Calculated properties

Q: What does r²SCAN+rVV10 give for the reaction O-H* + RuO4 → O-RuO3(OH)* on dried amorphous SiO2, with strained, exposed Si and 1.4 free OH per nm² (1.45 nm² cell) (remark: one patch of a glass that a learned potential made; the slab has a lower form)?
A: The transition-state Bader charge of the reacting H atom is 0.65 e and the transition-state Bader charge of the reacting Ru atom is 2.44 e.